Calculated properties

formula, space group, case, method, result, experiment
Hf2ZrTiO8, Pmm2, -, GGA-PBE, "computed direct gap Eg,dir 2.880 eV", -
alpha′-Ag3In, Pm-3m, -, r²SCAN, "Poisson's ratio (Hill) 0.385; polycrystalline longitudinal sound velocity 3.497 km s⁻¹; speed of sound (shear waves, polycrystal) 1.514 km s⁻¹; Debye temperature from elastic constants 192.9 K", -
InGaAlAs3, Pmm2, "ε_[001] = +0.75%, uniaxial", PBE0, computed bandgap 1.97 eV, -
HfGeO4, I41/a, -3% biaxial strain in the (001) plane, GGA-PBEsol, length of lattice vector a 4.697 Å; c 10.72 Å; density ρ 8.850 g/cm³; average distance from each atom to its closest neighbor 1.809 Å; shortest bond length from Ge to its first coordination sphere 1.757 Å; maximum first-shell Ge–neighbour separation r_max 1.757 Å, "unstrained HfGeO4 (scheelite, I41/a): a = 4.849 Å (X-ray diffraction)"